When the antimony-carbon pair (Sb_Si–C_i) in Si (charge +2, spin 1/2, about Cs symmetry, nucleus: Si with 1 C at 1.85 Å and 3 Si at 2.34 to 2.43 Å, 1.85 Å from the atom with the most spin) is calculated with r2SCAN on HSE06 geometries, the atomic spin population (Voronoi partitioning) is 0.013 electrons.